| compound | symmetry | case | method | remark | result | experiment |
|---|---|---|---|---|---|---|
| (001) PtFeSi2 surface | P21 | thickness t = 4.7 Å | SCAN | doubtful: it includes the strain energy of another functional's geometry | surface energy 1.2 J/m² | - |
| NbC (niobium carbide) | F-43m | (110) surface plane, thickness t = 8.6 Å | rSCAN | doubtful: it includes the strain energy of another functional's geometry | surface energy 2.1 J/m² | NbC (Fm-3m): mean surface energy 2.35 J/m² |
| C (carbon) | Fd-3m | (110) surface plane, 12.6 Å film with H-terminated surfaces | rSCAN | - | theoretical band gap 2.4 eV | bulk C (diamond, Fd-3m): band gap 5.47 eV (300 K) |
| W4SSe7 | P3m1 | neutral S-on-W antisite (site 1 of 4), pure-element reservoirs, 36-atom supercell | optB88-vdW | doubtful: it includes the strain energy of another functional's geometry | formation energy 4.7 eV | - |